DFT results

monoclinic zirconia [P2₁/c, no. 14], N–La defect pair (NO–LaZr), charge +3, spin 1/2, on the O site with 3 Zr at a mean 2.09 Å, about C1 symmetry, nucleus: Zr with 7 O at 2.04 to 2.44 Å, 3.41 Å from the atom with the most spin by r2SCAN on HSE06 geometries (remark: the isotropic part lacks core polarization; in a test radical the isotropic part was over 25% off the all-electron value) → axial ⁹¹Zr hyperfine coupling b (A∥ = a + 2b) -1.69 MHz
α-quartz silica [P3₂21, no. 154], Zr–S defect pair (ZrSi–SO), charge -1, spin 1/2, about C1 symmetry, nucleus: Zr with 3 O at 1.97 to 2.00 Å and 1 S at 2.47 Å, part of the defect and with the most spin by PBEsol on HSE06 geometries (remark: hardly checked against measurements for such a metal; the orbital term is left out, and may be large; the isotropic part lacks core polarization) → axial ⁹¹Zr hyperfine coupling b (A∥ = a + 2b) -12.5 MHz
HfZrO4 [Pc], Al on Hf's site next to interstitial H, polar orthorhombic phase, Hf and Zr in alternate (001) planes, charge -1, spin 1/2, about C1 symmetry, nucleus: Zr with 7 O at 2.07 to 2.25 Å, 3.54 Å from the atom with the most spin by PBEsol on HSE06 geometries (remark: hardly checked against measurements for such a metal; this charge is never the stable one; the orbital term is left out, and may be large; the isotropic part lacks core polarization) → axial ⁹¹Zr hyperfine coupling b (A∥ = a + 2b) 1.95 MHz
monoclinic hafnium oxide, Zr–Nb defect pair (ZrHf–NbHf), charge 0, spin 1/2, about C1 symmetry, nucleus: Zr with 7 O at 2.04 to 2.27 Å, part of the defect, 3.92 Å from the atom with the most spin by r2SCAN on HSE06 geometries (remark: hardly checked against measurements for such a metal; the isotropic part lacks core polarization; in a test radical the isotropic part was over 25% off the all-electron value) → axial ⁹¹Zr hyperfine coupling b (A∥ = a + 2b) -0.62 MHz
ZrSiO4 [I41/amd], F on O's site next to a vacancy of O, charge 0, spin 1/2, about Cs symmetry, nucleus: Zr with 7 O at 2.08 to 2.29 Å and 1 F at 2.09 Å, 4.37 Å from the atom with the most spin by DFT-HSE06 (remark: hardly checked against measurements for such a metal; this charge is never the stable one; the orbital term is left out, and may be large; the isotropic part lacks core polarization) → axial ⁹¹Zr hyperfine coupling b (A∥ = a + 2b) -1.16 MHz
wurtzite aluminum nitride [P6₃mc, no. 186], Zr–Y defect pair (ZrAl–YAl), charge -1, spin 1, about Cs symmetry, nucleus: Zr with 5 N at 2.10 to 2.79 Å, part of the defect and with the most spin by PBEsol on HSE06 geometries (remark: hardly checked against measurements for such a metal; sensitive to the k-mesh; the orbital term is left out, and may be large; the isotropic part lacks core polarization) → axial ⁹¹Zr hyperfine coupling b (A∥ = a + 2b) -7.50 MHz